Calculated properties

[r²SCAN+rVV10] Cu4O4TeS in P4/mmm: crystallographic density Dx = 6.07 g/cm³, energy relative to competing phases = 300 meV per atom, cohesive energy Ec = 3.83 eV atom⁻¹, DOS at EF = 0.53 per eV per atom
[r²SCAN+rVV10] Y2MoO6 in Ccce: crystallographic density Dx = 5.36 g/cm³, cohesive energy Ec = 6.77 eV atom⁻¹
[r²SCAN] TaCoSi2 in Pbam: crystallographic density Dx = 9.54 g/cm³, energy relative to competing phases = 35 meV per atom, cohesive energy Ec = 6.03 eV atom⁻¹, DOS at EF = 0.40 per eV per atom
[r²SCAN] ScZrTa3C5 in R3m: crystallographic density Dx = 10.50 g/cm³, energy relative to competing phases = 17 meV per atom, cohesive energy Ec = 8.01 eV atom⁻¹, DOS at EF = 0.20 per eV per atom
[r²SCAN] TiW3Si2 in Pmn21: crystallographic density Dx = 12.19 g/cm³, energy relative to competing phases = 93 meV per atom, cohesive energy Ec = 6.60 eV atom⁻¹, DOS at EF = 0.50 per eV per atom
[r²SCAN+U] CuNiRu2O6 in C2/m: crystallographic density Dx = 6.07 g/cm³, energy relative to competing phases = 193 meV per atom, DOS at EF = 0.12 per eV per atom
[r²SCAN+rVV10] Mn2CrSbS6 in C2/c: crystallographic density Dx = 3.90 g/cm³, energy relative to competing phases = 45 meV per atom, DOS at EF = 0.19 per eV per atom
[r²SCAN] NaSrCd2GeBi in P21/m: crystallographic density Dx = 6.34 g/cm³, energy relative to competing phases = 35 meV per atom, cohesive energy Ec = 2.32 eV atom⁻¹, DOS at EF = 0.03 per eV per atom
[r²SCAN] Y4InN5 in P2/m: crystallographic density Dx = 6.06 g/cm³, energy relative to competing phases = 80 meV per atom, cohesive energy Ec = 5.79 eV atom⁻¹
[r²SCAN+rVV10] Ag2Bi4Te7 in P21/m, spin-unpolarized: crystallographic density Dx = 7.93 g/cm³, cohesive energy Ec = 2.84 eV atom⁻¹
[r²SCAN+rVV10] FeS in P42/mnm: crystallographic density Dx = 3.93 g/cm³, energy relative to competing phases = 44 meV per atom, cohesive energy Ec = 4.49 eV atom⁻¹ [measured: FeS (NiAs type, P63/mmc): cohesive energy 4.14 eV per atom; FeS (hexagonal): density 4740 kg/m³, or 4.74 g/cm³ (298 K)]
[r²SCAN+D4] Sb4As2Te3 in P-3m1: crystallographic density Dx = 6.36 g/cm³, energy relative to competing phases = 36 meV per atom, DOS at EF = 0.06 per eV per atom
[r²SCAN+rVV10] ZnGa2HfS6 in C2: crystallographic density Dx = 4.43 g/cm³, energy relative to competing phases = 28 meV per atom, cohesive energy Ec = 4.43 eV atom⁻¹
[r²SCAN+rVV10] ZrSbAs in P4/mmm: crystallographic density Dx = 6.71 g/cm³, energy relative to competing phases = 304 meV per atom, cohesive energy Ec = 4.54 eV atom⁻¹, DOS at EF = 0.35 per eV per atom
[r²SCAN+rVV10] CuWF8 in Pnma: crystallographic density Dx = 5.06 g/cm³, energy relative to competing phases = 60 meV per atom, cohesive energy Ec = 4.49 eV atom⁻¹
[r²SCAN] Mn7Se8 in C2/m: crystallographic density Dx = 5.56 g/cm³, energy relative to competing phases = 33 meV per atom, cohesive energy Ec = 3.71 eV atom⁻¹, DOS at EF = 0.40 per eV per atom